Calculated properties

an O vacancy near the interface of amorphous HfO2 on amorphous SiO2, 0.8 Å into the amorphous SiO2 from interface 1; HISS (remark: one site in one model; one charge is only metastable; a lower state of another sort isn't counted; the same calculation in HSE06 missed its lab check); transition level above valence band of amorphous HfO2 (0/-2) 6.47 eV